With r2SCAN+rVV10, we obtain for a 6-atom Fe cluster on Si(111), with one CH3 on each top Si atom (lowest form found, unreacted with the surface) (remark: this method missed its lab check; may include a change of the surface itself; an atom lies within the surface; the lowest form lies wholly beneath the top layer; rests on an intact structure that is metastable against reacting with the surface; its magnetic state differs between methods) an energy gain per atom on clustering of isolated adatoms (positive if clustering is favorable) of 0.33 eV, a single-atom removal energy, referenced to an isolated adatom on the surface of 0.87 eV, an E/atom above the bulk metal of 1.34 eV, a per-atom atomisation energy of the adsorbed cluster into gas-phase atoms, leaving the clean slab of 3.54 eV, a binding energy relative to separate adsorbed clusters of 4 and 2 atoms (positive if bound) of 1.01 eV and a binding energy relative to separate adsorbed clusters of 3 and 3 atoms (positive if bound) of 1.08 eV.

Calculations on Ag(111)-supported Re3 cluster (best structure from the search, no reaction with the substrate) with DFT (PBEsol) (remark: the same calculation in r2SCAN+rVV10 missed its lab check) yield an energy gain per atom on clustering of isolated adatoms (positive if clustering is favorable) of 2.60 eV, a single-atom removal energy, referenced to an isolated adatom on the surface of 4.12 eV, an E/atom above the bulk metal of 3.71 eV and a per-atom atomisation energy of the adsorbed cluster into gas-phase atoms, leaving the clean slab of 5.08 eV.

With rev-vdW-DF2, we obtain for Nb_3 on the α-cristobalite SiO2(101) surface, surface F concentration 4.9 nm⁻² (best structure from the search, no reaction with the substrate) (remark: the same calculation in r2SCAN+rVV10 missed its lab check; a much lower form may have been missed; rests on an intact structure that is metastable against reacting with the surface; the flat form isn't level) an energy gain per atom on clustering of isolated adatoms (positive if clustering is favorable) of 3.37 eV, a single-atom removal energy, referenced to an isolated adatom on the surface of 4.97 eV and an E/atom above the bulk metal of 3.52 eV.

Calculations on a 2-atom Re cluster on Mo(110) (lowest form found, unreacted with the surface) with DFT (PBEsol) (remark: the same calculation in r2SCAN+rVV10 missed its lab check) yield an energy gain per atom on clustering of isolated adatoms (positive if clustering is favorable) of 0.08 eV, a single-atom removal energy, referenced to an isolated adatom on the surface of 0.17 eV, an E/atom above the bulk metal of 1.41 eV and a per-atom atomisation energy of the adsorbed cluster into gas-phase atoms, leaving the clean slab of 7.38 eV.

With r2SCAN+rVV10, we obtain for Re_2 on clean GaAs(110) (best structure from the search, no reaction with the substrate) (remark: this method missed its lab check; may include a change of the surface itself; an atom lies within the surface; rests on an intact structure that is metastable against reacting with the surface; the flat form isn't level) an energy gain per atom on clustering of isolated adatoms (positive if clustering is favorable) of 0.67 eV, a single-atom removal energy, referenced to an isolated adatom on the surface of 1.34 eV, an E/atom above the bulk metal of 3.46 eV and a per-atom atomisation energy of the adsorbed cluster into gas-phase atoms, leaving the clean slab of 4.50 eV.

With HSE06+D3(BJ)//r2SCAN+rVV10, we obtain for a 4-atom Pt cluster on bare rutile TiO2(110) (lowest form found, unreacted with the surface) (remark: the same calculation in r2SCAN+rVV10 missed its lab check; depends on the slab's thickness) an energy gain per atom on clustering of isolated adatoms (positive if clustering is favorable) of 1.44 eV, a per-atom atomisation energy of the adsorbed cluster into gas-phase atoms, leaving the clean slab of 3.72 eV and a binding energy relative to separate adsorbed clusters of 2 and 2 atoms (positive if bound) of 2.66 eV.